First-principles data

a-InGaZnO4 (low density, 5.53 g/cc), In atom (bonded to 5 O and 1 H; to 6 O without the defect; 2.03 Å from the defect) at an O vacancy holding one H (charge +1; as H on metal; the missing O was bonded to 3 In and 1 Ga; nearest metals Ga at 1.9 Å, In at 2.3 Å, In at 2.4 Å, In at 2.5 Å and In at 3.0 Å) / LAK on r2SCAN geometries (remark: such values missed their lab check, which had only other elements; a learned potential made the glass) / ¹¹⁵In quadrupolar coupling constant C_Q 150 MHz
reaction Rh(acac)3* → Rh(CH3C(O)CHC(CH2)O)(acac)2* + H* on Rh(111) precovered with 0.6 acac per nm², 1.57 nm² cell, acac: acetylacetonate / r2SCAN+rVV10//rev-vdW-DF2 (remark: the same calculation in rev-vdW-DF2 missed its lab check on clean surfaces' barriers; the slab's lower magnetic state isn't used) / E_TS − E_IS, with the adsorbed reactant as initial state 0.31 eV / transition-state energy relative to that on the clean surface, both referenced to the gas phase -0.08 eV
surface Si vacancy on Ni/Si-terminated NiSi(010) (MnP structure), surface reconstruction not considered / PBEsol + transition-state theory with r2SCAN vibrations (remark: the same calculation in r2SCAN missed its lab check on pure metals' adatoms; its lowest form is 2 × Si vacancy plus Si on Ni's site plus Ni adatom; a lower form of the defect may exist; this ideal face wouldn't be stable in equilibrium) / base-10 logarithm of the defect diffusion coefficient (cm²/s) parallel to [100] at 300 °C -8.1 / decimal logarithm of the thickness-weighted surface mass diffusivity δD in cm³/s at 100 °C, [100] direction, in the stoichiometric crystal -32.2 / decimal logarithm of the thickness-weighted surface mass diffusivity δD in cm³/s at 300 °C, [100] direction, in the stoichiometric crystal -24.3 / decimal logarithm of the thickness-weighted surface mass diffusivity δD in cm³/s at 400 °C, [100] direction, in the stoichiometric crystal -22.2
sinoite (Si2N2O), nearest-neighbor O_N–V_N pair, charge -1, spin 1/2, about C1 symmetry, nucleus: N with 3 Si at 1.71 to 1.80 Å, 3.77 Å from the atom with the most spin / HSE06 / p-projected spin magnetization within the atom's PAW sphere 0.023 electrons
polar orthorhombic Hf0.5Zr0.5O2(111) thin film (space group Pca2_1) with silicon-terminated CoSi2(111) top and bottom electrodes shorted together, 6 cation planes thick, ordered alloy, fluorite-type CoSi2 strained to fit the film, abrupt single-domain model, polarization counted from cubic fluorite, at the interface that the polarization points toward / r2SCAN+rVV10 (remark: not checked against measurements) / areal density of contacts between zirconium in the film and cobalt in the electrode 4.4 per nm² / closest Zr(film)···Co(electrode) contact 3.24 Å / average Zr(film)–Co(electrode) contact distance 3.32 Å
gas-phase reaction Pt(dmap)2 → Pt(dmap) + dmap, dmap: 1-dimethylamino-2-propoxo / a collision-limit estimate on ωB97M-V//PBE0-D3(BJ) (remark: not checked against measurements; unsure, as CCSD(T) disagrees) / upper limit of log10 k∞ (k∞ in s⁻¹) at 200 °C -33.8 / upper limit of log10 k∞ (k∞ in s⁻¹) at 300 °C -23.9 / upper limit of log10 k∞ (k∞ in s⁻¹) at 400 °C -16.9
amorphous In-Ga-Zn oxide (In:Ga:Zn = 1:1:2), In atom (bonded to 6 O at 2.12 to 2.48 Å), defect-free, quenched sample 2 / LAK on r2SCAN geometries (remark: such values missed their lab check, which had only other elements; a learned potential made the glass) / ¹¹⁵In quadrupolar coupling constant C_Q -110 MHz
MgO (Fm-3m), recoiling Mg atom, bonded to 6 O, 184-atom cell at 0 K, kicked along [-1 -0.15 0.14], 12° from pointing at a bonded neighbour, on a line that passes 0.4 Å from the O atom 2.0 Å ahead / r2SCAN molecular dynamics / maximum excursion d_max of the primary knock-on atom (PKA) following a recoil of 11.9 eV 0.99 Å / maximum excursion d_max of the primary knock-on atom (PKA) following a recoil of 17.2 eV 1.14 Å / maximum excursion d_max of the primary knock-on atom (PKA) following a recoil of 24.8 eV 1.35 Å / maximum excursion d_max of the primary knock-on atom (PKA) following a recoil of 35.7 eV 1.66 Å / maximum excursion d_max of the primary knock-on atom (PKA) following a recoil of 42.8 eV 1.85 Å / maximum excursion d_max of the primary knock-on atom (PKA) following a recoil of 51.4 eV 2.07 Å